Computed values

Crystal  System  Method  Remark  Mean O-Si bond length for added O bonded to 2 Si [Å]
restructured bare β-Si$_3$N$_4$(0001) after 2 N → 3 O substitution at 2.0 nm⁻²  A = 1.50 nm² per surface cell  r2SCAN+rVV10  a rebuilt layer, which a real surface needn't reach; the slab may be too thin  1.648